Computed values

Formula & System & Functional & Remark & Result \\
\hline
H$_{2}$SO$_{4}$-facilitated splitting of the Si–N linkage of Si(OH)$_{3}$-N(SiH$_{3}$)$_{2}$ (a molecular model of silicon nitride) by water in aqueous media & 3 additional explicit water molecules, 1 M preassociated etchant, associative pathway & r2SCAN-D4/SMD//B3LYP-D4 & this method missed its lab check; ωB97M-V's Si-N barriers are far below those from measured etch rates & activation free energy at 25 °C (largest rise from the reactants or any earlier minimum) 51.4 kJ/mol; common logarithm of the transition-state theory (TST) rate per bond per second with 1 molar pre-associated etchant at 25 °C 3.8 \\
aqueous cleavage of the Si-Si bond of SiH3-SiH3 (a cluster model of silicon) by F⁻ & 3 additional explicit H₂O, etchant at 1 mol L⁻¹, associative reaction path & r2SCAN-D4/SMD//B3LYP-D4 & this method missed its lab check & activation free energy at 25 °C (largest rise from the reactants or any earlier minimum) 93.9 kJ/mol; log10 k (Eyring, per bond, k in s⁻¹, 25 °C, 1 M etchant) -3.7 \\